Calculated properties

| Formula | Case | Theory | Remark | Result |
|---|---|---|---|---|
| iPrOH adsorbed on 4H-SiC(0001), with one H on each top Si atom | undissociated, 1.02 molecules/nm² | r²SCAN+rVV10 | - | d_min(H_ads···H_surf), nonbonded 2.29 Å |
| zinc-blende SiGe | silicon-site cobalt, ordered phase of the alloy, minimum-energy defect configuration at each q | DFT-r2SCAN | not checked against measurements | lowest principal value of the defect elastic dipole, q = -1, Fermi energy at the valence-band maximum (expansion positive) -6.0 eV; median eigenvalue of Pij for q = -1 and EF = Ev (positive = lattice expansion) 0.7 eV; largest principal value of the elastic dipole tensor in charge state -1 with the Fermi level at the VBM (positive for lattice expansion) 0.7 eV |